Computed values

With r2SCAN meta-GGA, we obtain for MgCdZn2O4 [Pm, #6] (+4.5% [100]/[010] shear strain) an average electron effective mass of 0.22 m_e.
Calculations on cubic perovskite yttrium orthoaluminate [Pm-3m, #221] (P = 5 GPa) with DFT (PBEsol) yield an average electron effective mass of 0.44 m_e.
With r2SCAN+rVV10, we obtain for Ga4PAs3 [Pc, #7] an average electron effective mass of 0.08 m_e. In the lab, GaP0.25As0.75 (alloy, F-43m) shows an electron mass of 0.15 m_e (5.7e+18 carriers per cm³, 300 K, n-type, reflectivity and Faraday rotation).
Calculations on Ba3HfTi2O9 [Cmm2, #35] with DFT (PBE) yield an average electron effective mass of 0.66 m_e.
Calculations on scandium niobate [P-4m2, #115] with r2SCAN meta-GGA (remark: doubtful) yield an average electron effective mass of 0.68 m_e.
Calculations on cubic perovskite barium zirconate (uniaxial strain ∥ [111]: -2.4%) with DFT (PBEsol) yield an average electron effective mass of 0.46 m_e.
Calculations on Ge3Si3N8 [Imm2, #44] with GLLB-SC yield an average electron effective mass of 0.39 m_e.
With DFT (PBE), we obtain for GeSi5C5Sn [P3, #143] (remark: doubtful) an average electron effective mass of 0.35 m_e.